Calculated properties

Sn2GeTe3 in P3m1, no. 156 was studied in r2SCAN+rVV10, where its crystallographic density D_x equals 6.33 g/cm^3, its E_compound − E_competing phases equals 20 meV per atom and its cohesive energy of the solid equals 3.28 eV per atom.